Simulation summary

Calculations on the reaction Si-O + H2S → Si-SH + H-O of one molecule with one Si-O bond in SiOCN glass (H atomic fraction 11%, model stoichiometry Si40O40N18C10H14) (at one 1.63 Å bond picked for a low transition state, with the attacked Si bonded to 4 O, and the leaving O to 2 Si at an angle of 144° to the bond, with the molecule beside it, before it reacts) with r2SCAN+rVV10 (remark: the glass is a bond-switching model) yield a separation between the Si under attack and the departing O of 1.63 Å, a Si–S_mol distance at the attacked Si of 3.92 Å, a separation between the incoming molecule's S and the transferred H of 1.34 Å and an interatomic distance between the departing O and the migrating H of 5.48 Å.
Calculations on the reaction Si-O + H2 → Si-H + H-O of one molecule with one Si-O bond in amorphous SiO_x network with stoichiometry x = 1.75 (represented by Si40O70) (at one 1.63 Å bond picked for a low product, with the attacked Si bonded to 4 O, and the leaving O to 2 Si at an angle of 139° to the bond, with the molecule beside it, before it reacts) with r2SCAN+rVV10 (remark: the glass is a bond-switching model) yield a separation between the Si under attack and the departing O of 1.63 Å, a distance between the attacked Si and the attacking H of the molecule of 4.00 Å, a distance d(H–H) between the molecule's attacking atom and the atom being transferred of 0.75 Å and an interatomic distance between the departing O and the migrating H of 3.17 Å.